Computed values

formula & symmetry & case & expt. & theory & remark & result \\
\hline
shandite-type Co3Sn2S2 & - & point defect Bi_Sn (6-fold site), substituted fraction x = 1/8 & - & GGA-PBE & - & cell parameter a 5.419 Å; lattice parameter c 13.21 Å; average distance from the dopant site to its 6 nearest neighbors 2.739 Å; volume change per atom 1.472 % \\
Hf2CuZnSi4 & P-4m2 & point defect Al_Zn, substituted fraction x = 1/4 & - & GGA-PBEsol & - & DOS near EF (about ±0.4 eV) 0.187 states/eV per atom \\
zinc-blende SiGe & F-43m & - & - & GGA-PBEsol & - & D_calc 3.936 g/cm^3; average nearest-neighbor distance 2.399 Å; mean separation ⟨d⟩ between silicon and its 4 closest neighbors 2.399 Å; mean separation ⟨d⟩ between germanium and its 4 closest neighbors 2.399 Å \\
CrTiZrN3 & P3m1 & neutral point defect Ti_Zr, calculated in a cell of 24 atoms & - & GGA-PBE & - & average outward relaxation of the first-neighbor shell around the defect -0.062 Å; maximum displacement of a host atom from its unrelaxed position 0.075 Å \\
Ba2IrO4 & - & (001) film, about 13 Å thick (on the ordered crystal's own axes), with Pb for the outermost Ba & - & GGA-PBEsol & - & DOS near EF (about ±0.2 eV) 0.540 states/eV per atom \\
Zr5C2N3 & R-3m & point defect Hf_Zr (site 3 of 3), doped with 20% hafnium & - & GGA-PBEsol & - & DOS near EF (about ±0.4 eV) 0.252 states/eV per atom \\
Sc4InN5 & C2/m & point defect Se_N (next to 2 In and 4 Sc), substituted fraction x = 1/15 & - & GGA-PBE & - & substitution energy E_sub 2.53 eV \\
In5GaPAs5 & P3m1 & neutral As-on-In antisite (site 5 of 5), 36-atom cell, from the pure elements & - & LDA & doubtful: it includes the strain energy of another functional's geometry & formation energy 1.67 eV \\
HfZr2CN2 & P-3m1 & - & - & GGA-PBE & - & DOS near EF (about ±0.2 eV) 0.278 states/eV per atom \\
MgZn & P63/mmc & point defect Al_Zn, doped with 5.56% aluminum & - & GGA-PBE & - & DOS near EF (about ±0.4 eV) 0.328 states/eV per atom \\
full-Heusler Co2FeAl & - & - & a = 5.73 Å (Heusler) & GGA-PBE & - & cell parameter a 5.698 Å \\
MnP-type PtSi(010) slab & - & film thickness 9.0 Å & - & GGA-PBE & doubtful: it includes the strain energy of another functional's geometry & E_surf 1.45 J/m² \\